Simulation summary

| Formula | Symmetry | System | Method | Remark | Result |
|---|---|---|---|---|---|
| O3 Sn1 Zr1 | P4mm | +1% [110] uniaxial strain, lateral dimensions fixed | r2SCAN meta-GGA | - | shortest Sn–neighbor distance in the first coordination shell 2.434 Å; largest Sn–ligand distance in the first coordination shell 2.434 Å |
| Pb4 Se3 Sn1 Te2 | R3m | (11-20) in-plane biaxial strain of +1.5% | r2SCAN meta-GGA | doubtful: the cells may differ in a second way, such as a distortion that only some of them made, so their differences needn't come from the stated change | shortest Sn–neighbor distance in the first coordination shell 2.823 Å; largest Sn–ligand distance in the first coordination shell 3.425 Å; perpendicular strain ε⊥ along the (11-20) normal -0.756 % |
| C2 Ge5 Si1 Sn2 | Cm | - | r2SCAN meta-GGA | - | shortest Sn–neighbor distance in the first coordination shell 2.253 Å; largest Sn–ligand distance in the first coordination shell 2.668 Å |
| Pd7 Sn3 | C2/m | - | r2SCAN meta-GGA | - | shortest Sn–neighbor distance in the first coordination shell 2.686 Å; largest Sn–ligand distance in the first coordination shell 3.389 Å |
| Ge2 Se3 Sn4 Te3 | P2/m | - | r2SCAN meta-GGA | - | shortest Sn–neighbor distance in the first coordination shell 2.992 Å; largest Sn–ligand distance in the first coordination shell 3.170 Å |
| S1 Se1 Sn4 Te2 | Cmmm | pressure: 4 GPa | r2SCAN meta-GGA | doubtful | shortest Sn–neighbor distance in the first coordination shell 2.944 Å |
| S2 Se2 Sn1 Ti1 | Cm | - | r2SCAN+D3(BJ) | - | shortest Sn–neighbor distance in the first coordination shell 2.568 Å; largest Sn–ligand distance in the first coordination shell 2.694 Å |
| SnGe5 | P21/m | - | r2SCAN meta-GGA | - | shortest Sn–neighbor distance in the first coordination shell 2.597 Å; largest Sn–ligand distance in the first coordination shell 2.632 Å |